Calculated properties

- ScTaO4 (space group C2/c): PBEsol relative total energy (P-4m2 phase taken as zero) -73.28 meV per atom